{"compound": "Cs₂CoSe₂", "space_group": "Ibam, orthorhombic", "system": "-1.6% biaxial strain parallel to (100)", "method": "PET-OMat-S (machine-learned potential)", "remark": "not the ground state", "cell volume per atom [Å³ per atom]": 35.3}
{"compound": "SnGeSeTe", "space_group": "Pmc2₁, orthorhombic", "system": "+2% biaxial strain parallel to (100)", "method": "LDA", "cell volume per atom [Å³ per atom]": 26.9}
{"compound": "TiSi", "space_group": "Cmmm, orthorhombic", "system": "uniaxial strain ∥ [001]: +1%", "method": "GGA-PBEsol", "cell volume per atom [Å³ per atom]": 14.2}
{"compound": "Pb₅SSeTe₃", "space_group": "I4mm, tetragonal", "method": "GGA-PBE", "cell volume per atom [Å³ per atom]": 32.8}